| formula | space group | case | theory | remark | result |
|---|---|---|---|---|---|
| La,F-codoped polar orthorhombic ZrO<sub>2</sub> (Pca2₁) with La on 6.25% of cation sites and F on 3.12% of anion sites | - | 0 GPa, Zr<sub>30</sub>La<sub>2</sub>O<sub>62</sub>F<sub>2</sub> quasirandom supercell, single configuration, single domain, 1-axis on the long axis, 3-axis on the polarization vector as defined from cubic fluorite | DFT-PBEsol | not checked against measurements | elastic modulus C44 76 GPa; elastic modulus C55 72 GPa; elastic modulus C66 105 GPa |
| SiC | P6<sub>3</sub>mc | cleavage along the (10-11) plane, Si/C-terminated surface pair of 4H, formed by parting adjacent atomic layers originally 0.48 Å apart | r2SCAN+rVV10 on r2SCAN geometries | not checked against measurements | maximum traction under rigid separation (estimated at the r2SCAN peak-traction opening) 65.9 GPa |
| O<sub>2</sub> adsorbed on δ-Ni<sub>2</sub>Si(100) (b < a < c setting) with Ni termination | - | - | r2SCAN+rVV10//rev-vdW-DF2 | the same calculation in rev-vdW-DF2 missed its lab check; some starts fell apart, so it may be short-lived | surface binding energy of the adsorbate, E<sub>b</sub> (negative if bound) -1.76 eV; ΔE<sub>form</sub> (ref. H<sub>2</sub>O(g) and H<sub>2</sub>(g)) 3.21 eV |
| freestanding HfO<sub>2</sub> membrane with (101) faces and 2 cation layers, derived from the tetragonal P42/nmc polymorph | - | Miller indices referred to a 3.6 × 3.6 × 5.2 Å cell, clean surface | HSE06 on r2SCAN+rVV10 geometries | this method missed its lab check; the k-mesh can miss a band edge | mean bulk-based ionization potential (IP) of the top and bottom surfaces 8.41 eV |
| 6-atom Rh cluster on a θ-TaN(0001) slab whose next N plane is replaced entirely by NH | - | lowest-lying isomer found, unreacted with the support | r2SCAN+rVV10 | this method missed its lab check; a lower flat form between the capping groups may have been missed; rests on an intact structure that is metastable against reacting with the surface; the program warned about an electronic state; the slab's magnetism may be an artefact; a cluster changed between flat and heaped in this method; an idealized termination; the flat form isn't level | binding energy per atom relative to isolated adatoms (positive = bound) 1.55 eV; detachment energy of one atom to an isolated adatom 2.21 eV; E<sub>form</sub> per atom (vs. bulk metal) 2.42 eV; E<sub>bind</sub> per atom, free-atom reference (positive = stable) 3.36 eV; E_4 + E_2 − E<sub>N</sub> (adsorbed clusters, N the total number of atoms) 3.88 eV; E_3 + E_3 − E<sub>N</sub> (adsorbed clusters, N the total number of atoms) 4.21 eV |
| adsorbed CH<sub>3</sub>CH(CH<sub>2</sub>)NCHCNC(CH<sub>2</sub>)CH<sub>2</sub> on Ni(111) | - | - | rev-vdW-DF2 | this method missed its lab check | E<sub>form</sub> (ref. CH<sub>4</sub>(g), NH<sub>3</sub>(g), H<sub>2</sub>(g)) 8.01 eV |
| low-density non-crystalline InGaZnO<sub>4</sub> (mass density 5.53 g/cm³) | - | O atom (bonded to 1 In, 1 Ga and 1 Zn at 1.83 to 2.18 Å), quenched, defect-free, sample ID 3 | HSE06 on r2SCAN geometries | such values missed their lab check; a learned potential made the glass | ¹⁷O QCC (C_Q) 4.69 MHz |
| hydrogenated amorphous silicon nitride (a-SiN:H, 20 at.% H, Si<sub>44</sub>N<sub>62</sub>H<sub>26</sub> supercell) | - | reaction Si-H + H2O → Si-OH + H2 of one molecule with one Si-H bond, lowest obtained in a survey of bonds of the same type | PBE0-D3(BJ) on r2SCAN+rVV10 geometries | the same calculation in r2SCAN+rVV10 missed its lab check on reaction energies; the glass is a bond-switching model | ΔE<sub>rxn</sub> (vs. free molecule + empty glass, by-product removed to the gas phase, negative = favourable) -1.31 eV |
| P at the coincidence interface of Cu(111) with β-Si3N4(0001) | - | one solute atom per 0.50 nm², matched at 9:1 surface cells, rotated by 0°, Si3N4 strained by -0.3% and -0.3% | DFT-r2SCAN | not checked against measurements; an idealized interface, with no sites tried inside the Si3N4; may not be fully relaxed; the conductor would break within itself first; the fracture surfaces are metastable; includes a transfer of charge that parted faces wouldn't have | solute segregation energy to the free Si<sub>3</sub>N<sub>4</sub> fracture surface relative to a substitutional site in bulk Cu (negative if bound) -0.36 eV |
| CH3NCH2 adsorbed on Si-terminated tetragonal MoSi2(112) precovered with 1.6 N(CH3)2 per nm² | - | 1.24 nm² cell | rev-vdW-DF2 | this method missed its lab check on clean surfaces | surface binding energy of the adsorbate, E<sub>b</sub> (negative if bound) -1.56 eV; change in adsorption energy relative to the clean surface (positive = weaker binding) 0.08 eV |
| a-SiO<sub>2</sub> (4.1 OH/nm²) | - | reaction [C2H3O2]* + Hf(MeCp)2Me(OMe) → Me* + [C2H3O2]Hf(MeCp)2(OMe) (Hf(MeCp)2Me(OMe) = methoxo(methyl)bis(methylcyclopentadienyl)hafnium) at a full inhibitor layer of acetic acid (bound by AcOH + OH* → C2H3O2* + H2O; 3.4 per nm²), less one molecule per cell,, A = 1.45 nm², P = 10 Pa | transition-state theory on ωB97M-V//r2SCAN+rVV10 | not checked against measurements; an unconfirmed saddle; one patch of a glass that a learned potential made; the separated products may be too high; the slab has a lower form; with estimated vibrations | log10 of the net rate per site in s⁻¹ at 150 °C, ignoring competing reactions -14.1; log10 of the net rate per site in s⁻¹ at 250 °C, ignoring competing reactions -11.8; log10 of the net rate per site in s⁻¹ at 350 °C, ignoring competing reactions -10.2 |
| the aqueous cleavage of the B-O bond of [B(OH)F2-OSiH3]⁻ (a cluster model of borosilicate glass) by OH⁻ | - | 3 further explicit waters, etchant at 1 mol/L, dissociative path | DLPNO-CCSD(T)/CBS//B3LYP-D4 plus ωB97M-V/SMD solvation | this method missed its lab check; continuum solvation is poor at so high a charge | activation free energy at 25 °C (largest rise from the reactants or any earlier minimum) 95.0 kJ/mol; log10 of the Eyring rate constant per bond (s⁻¹) at 25 °C and 1 M etchant -3.8 |
| h-RuZrP | P-62m | DFT-r2SCAN optimised crystal structure | DFT-r2SCAN | - | Sharvin conductance per unit area through the (0001) plane 0.739 ×10¹⁵ S/m²; Sharvin conductance per unit area through the (10-10) plane 0.282 ×10¹⁵ S/m²; Sharvin conductance per unit area through the (11-20) plane 0.281 ×10¹⁵ S/m²; Sharvin conductance per unit area through the (10-11) plane 0.647 ×10¹⁵ S/m² |
| the gas-phase dissociation WSCl2 → WSCl + Cl | - | - | B2GP-PLYP-D3(BJ)//ωB97X-D3(BJ) | not checked against measurements; a ground state's spin is unsure | BDE(0 K) 4.64 eV |
| (2×1)-reconstructed Si<sub>0.5</sub>Ge<sub>0.5</sub>(100) surface with each dimer atom capped by a single hydrogen atom | - | reaction Si-H* + SiH2Cl2 → Si-SiH2Cl* + HCl (ligand exchange on a hydrogen-ended surface), surface supercell of 1.22 nm² | r2SCAN+rVV10 | one random arrangement of the alloy | ΔE<sub>ZPE</sub> of the intrinsic activation barrier (adsorbed state → TS) -0.08 eV; zero-point correction to E<sub>TS</sub>, with the separated reactants as the zero of energy -0.06 eV; change in the pre-reaction adsorption energy on including ZPE 0.02 eV; zero-point vibrational energy (ZPVE) correction to the reaction energy between separated reactants and separated products -0.06 eV |
| NH<sub>2</sub>/NH-terminated amorphous Si<sub>3</sub>N<sub>4</sub> (4.3 NH<sub>2</sub>/nm², 4.3 NH/nm²) | - | reaction N-H* + Hf(MeCp)2Me(OMe) → N-Hf(MeCp)2(OMe)* + CH4 (Hf(MeCp)2Me(OMe) = methoxo(methyl)bis(methylcyclopentadienyl)hafnium) at a full inhibitor layer of acetic acid (bound by AcOH + NH2* → C2H3O2* + NH3; 4.3 per nm²), less one molecule per cell,, supercell area of 1.16 nm² | r2SCAN+rVV10 | a spectator ligand has slipped on or left its metal; one patch of a glass that a learned potential made; the slab has a lower form | Bader charge of the reacting N atom at the transition state -2.12 e; Bader charge of the reacting H atom at the transition state 0.37 e; Bader charge of the reacting Hf atom at the transition state 2.37 e; Bader charge of the reacting C atom at the transition state -0.47 e |
| amorphous ternary oxide containing indium and gallium in a mole ratio of 1 to 5 | - | Ga atom (bonded to 4 O; to 5 O without the defect; 2.53 Å from the defect) at an O vacancy (charge 0; the missing O was bonded to 2 In and 2 Ga; nearest metals In at 2.0 Å, In at 2.0 Å, Ga at 2.1 Å, Ga at 2.5 Å and Ga at 3.1 Å) | DFT-r2SCAN | such values missed their lab check; a learned potential made the glass | C_Q(⁷¹Ga) 24.9 MHz; η<sub>Q</sub> 0.39 |
| gaseous Rh(hfac)(CO) | - | name: carbonyl(hexafluoroacetylacetonato)rhodium | binary-encounter-Bethe (BEB) theory on Hartree-Fock orbitals with an ωB97M-V threshold | not checked against measurements; Hartree-Fock's electronic state may differ from DFT's | electron-impact TICS at 70 eV 21.7 Å²; electron-impact TICS at 100 eV 22.9 Å²; electron-impact TICS at 200 eV 20.5 Å²; electron-impact TICS at 500 eV 13.3 Å²; electron-impact TICS at 1000 eV 8.41 Å² |
| RuAl(110) (clean surface) | - | surface Ru atom (bonded to 6 Al and 4 Ru, and to O of the adsorbate; level with the adsorbate-free surface's top heavy atom) beside reacted SiMe3(OMe) (split into C3H9OSi (on Al and Ru) and CH3 (on Al and Ru)), at a coverage of 1.00/nm² | RPBE ΔSCF on r2SCAN+rVV10 geometries | its lab check passed, but had no case like this; other products may be lower | Ru 3d5/2 core-level shift with respect to the substrate line -0.06 eV |
| wurtzite AlN alloyed with Sc at 8.33% of the cation sites | - | (0001) film, ε<sub>xx</sub> = ε<sub>yy</sub> = +1%, single SQS cell (Al<sub>44</sub>Sc<sub>4</sub>N<sub>48</sub>) | DFT-r2SCAN | not checked against measurements | κ<sub>⊥</sub> (static, perpendicular to c, fixed strain) 8.37; static dielectric constant parallel to c at constant strain, ε<sub>∥</sub>^S 10.31 |
| Zn-Hf co-doped wurtzite Al<sub>0.75</sub>Sc<sub>0.25</sub>N with 4.17% Zn and 4.17% Hf on the cation sites | - | stress-free, Al<sub>32</sub>Sc<sub>12</sub>Hf<sub>2</sub>Zn<sub>2</sub>N<sub>48</sub> SQS supercell, one configuration | r2SCAN+rVV10 | this method missed its lab check | kt² 17.4 % |
| first intermediate in the aqueous cleavage of the Si-N bond of Si(OSiH3)(NH2)2-NHSiH3 (a cluster model of silicon oxynitride) by H3PO4 | - | 3 further explicit waters, etchant at 1 mol/L, associative path; at this point: adduct | ωB97M-V/SMD//B3LYP-D4 | - | bond order (Wiberg) of the Si–N linkage to the departing fragment 0.77; IAO net charge q(Si) of the central atom 1.76 e; leaving N atom charge (IAO) -1.18 e |
| beta-Ga<sub>2</sub>O<sub>3</sub> | - | P replacing O, charge 0, spin 1/2, on the O site with 3 Ga at a mean 1.91 Å, about Cs symmetry, nucleus: O with 4 Ga at 1.85 to 2.18 Å, 2.89 Å from the atom with the most spin | r2SCAN on HSE06 geometries | this charge is never the stable one | ¹⁷O NQCC -2.27 MHz; integrated spin magnetization in the atom's Voronoi volume 0.023 electrons |
| gas-phase reaction MoOF4 + SiCl(OSiH3)3 → Mo(OSi(OSiH3)3)ClF4 | - | second reactant: a molecular model of a chloride; surface modeled: silica | transition-state theory with Eckart tunneling on ωB97M-V//ωB97X-D3(BJ) | not checked against measurements | log10 of the bimolecular rate constant in cm³/(molecule·s) at 100 °C (high-pressure limit) -34.0; log10 of the bimolecular rate constant in cm³/(molecule·s) at 200 °C (high-pressure limit) -30.3; log10 of the bimolecular rate constant in cm³/(molecule·s) at 300 °C (high-pressure limit) -27.9; log10 of the bimolecular rate constant in cm³/(molecule·s) at 400 °C (high-pressure limit) -26.1 |